crystal  symmetry  system  theory  remark  transition level above valence band (+2/0) [eV]  transition level below conduction band (+2/0) [eV]  transition level above valence band (-1/-2) [eV]  transition level below conduction band (-1/-2) [eV]
Mg2Zn3SeS4  #119  missing magnesium atom  r2SCAN with HSE06 band edges  further charges may be stable  0.68  2.85  2.02  1.51